crystal  space group  case  functional  V/N [Å³ per atom]
Ti0.625Ir0.375O2  Pbca  random alloy  r2SCAN  11
intermetallic CaIrSn  P4/nmm, No. 129  -  r²SCAN+rVV10  23